DFT results

a-SiN:H with 20 at.% H (Si<sub>44</sub>N<sub>62</sub>H<sub>26</sub> model), reaction Si-H + CH3OH → Si-OCH3 + H2 of one molecule with one Si-H bond, for a single site chosen for its low-energy transition state, bond length 1.48 Å, the Si under attack bound to 1 H and 3 N and the departing H to 1 Si / r2SCAN+rVV10 (remark: the glass is a bond-switching model) / change in zero-point energy on forming the prereaction complex from the gas-phase molecule and the empty glass 0.03 eV / zero-point energy correction to the transition-state energy relative to the free gas and the empty glass -0.08 eV / ZPE correction to the reaction energy (relative to the free gas and the empty glass, by-product removed to the gas phase) -0.20 eV
ceria (CeO2) (Fm-3m), P on O's site / HSE (remark: this charge state isn't settled) / distance between P and its nearest neighbor O in the +7 charge state 1.53 Å / magnitude of the P displacement from its lattice site for defect charge +7 1.61 Å / distance between P and its nearest neighbor O in the +5 charge state 1.59 Å / magnitude of the P displacement from its lattice site for defect charge +5 0.45 Å / distance between P and its nearest neighbor Ce in the -1 charge state 2.56 Å / magnitude of the P displacement from its lattice site for defect charge -1 0.00 Å
bare m-ZrO<sub>2</sub>(-111) surface, O atom (bonded to Mo) of intact adsorbed MoO2Cl2, adsorbed at a surface density of 0.75 × 10¹⁴ per cm² / PBEsol ΔSCF on r2SCAN+rVV10 geometries (remark: its lab check passed, but had no case like this; at best metastable, as a reacted form is lower) / O 1s XPS peak position on a binding-energy scale zeroed at the adsorbate-free surface's vacuum level and calibrated with one measured line 535.97 eV / ΔE<sub>B</sub>(O 1s) relative to the substrate line 0.63 eV
gas-phase formation of Ta(C<sub>2</sub>H<sub>5</sub>)Br<sub>4</sub> and Al(C<sub>2</sub>H<sub>5</sub>)<sub>2</sub>Br from TaBr<sub>5</sub> and Al(C<sub>2</sub>H<sub>5</sub>)<sub>3</sub> via ligand exchange / PW6B95-D3(BJ)//ωB97X-D3(BJ) (remark: not checked against measurements) / molar reaction enthalpy Δ<sub>r</sub>H at T = 298 K -54.0 kJ/mol